Simulation summary

crystal	symmetry	case	method	remark	result
bixbyite In2O3	-	substitutional Mg on the In site next to a F interstitial, -1 charge state, spin-1/2, at the In site with 6 O neighbors at an average distance of 2.18 Å, near-C1 symmetry	r²SCAN on HSE06 geometries	a lower, rearranged state exists	total net spin on fluorine atoms 0.06 electrons; total net spin on indium atoms -0.01 electrons; total net spin on magnesium atoms -0.01 electrons; total net spin on oxygen atoms 0.96 electrons
alpha-GaN	-	substitutional Mg on the Ga site next to a F interstitial, spin-1/2 center with charge -1, near-Cs symmetry	r²SCAN on HSE06 geometries	-	total net spin on fluorine atoms 0.08 electrons; total net spin on gallium atoms -0.01 electrons; total net spin on magnesium atoms 0.00 electrons; total net spin on nitrogen atoms 0.93 electrons
alpha-quartz GeO2	P3121	F on O's site next to Hf on Ge's site, charge 0, spin 1/2, about C1 symmetry	r²SCAN on HSE06 geometries	this charge is never the stable one	total net spin on fluorine atoms 0.11 electrons; total net spin on germanium atoms 0.47 electrons; total net spin on hafnium atoms 0.04 electrons; total net spin on oxygen atoms 0.38 electrons
rock salt MgO	-	substitutional F on the O site next to a H interstitial, defect charge +1, electron spin 1/2, point symmetry close to C_3v	DFT-HSE06	this charge is never the stable one	total net spin on fluorine atoms 0.05 electrons; total net spin on hydrogen atoms 0.51 electrons; total net spin on magnesium atoms 0.03 electrons; total net spin on oxygen atoms 0.41 electrons
ferroelectric orthorhombic HfO2	-	substitutional F on the O site next to substitutional Ti on the Hf site, 0 charge state, spin-1/2, at the O site with 3 Hf neighbors at an average distance of 2.10 Å, near-C1 symmetry	r²SCAN on HSE06 geometries	the electron may be partly the host's own	total net spin on fluorine atoms 0.02 electrons; total net spin on hafnium atoms 0.02 electrons; total net spin on oxygen atoms 0.06 electrons; total net spin on titanium atoms 0.90 electrons